When D019 WCo$_{3}$ (-1.5% isotropic strain within the (10$\bar{1}$0) plane) is calculated with EAM (force field) (remark: without LO-TO splitting), the ω$_{max}$(Γ) is 304 cm^-1.

When Ca3 In2 Sn1 (space group Cmmm, orthorhombic) is calculated with GGA-PBEsol (remark: without LO-TO splitting), the ω$_{max}$(Γ) is 194 cm^-1.

We ran r²SCAN on In5 Ni1 Ti1 (space group P4/mmm, tetragonal) (remark: without LO-TO splitting) and found that its ω$_{max}$(Γ) is 196 cm^-1.

When Co1 Pt1 W1 (space group Imm2, orthorhombic) is calculated with r²SCAN (remark: without LO-TO splitting), the ω$_{max}$(Γ) is 233 cm^-1.

We ran SevenNet-0 (machine-learned potential) on Fe6 Ge1 Zn1 (space group P4/mmm, tetragonal) (+1.6% isotropic strain within the (001) plane) (remark: without LO-TO splitting) and found that its ω$_{max}$(Γ) is 228 cm^-1.

When C4 Hf1 Mo1 Si2 (space group P3m1, trigonal) is calculated with PET-OMat-S (machine-learned potential) (remark: without LO-TO splitting), the ω$_{max}$(Γ) is 754 cm^-1.

When PdNiGaAl (space group P4mm) is calculated with HSE06 (remark: without LO-TO splitting), the ω$_{max}$(Γ) is 317 cm^-1.

When Cd1 Cs2 Ge1 S4 (space group I$\bar{4}$, tetragonal) is calculated with r²SCAN (remark: without LO-TO splitting), the ω$_{max}$(Γ) is 373 cm^-1.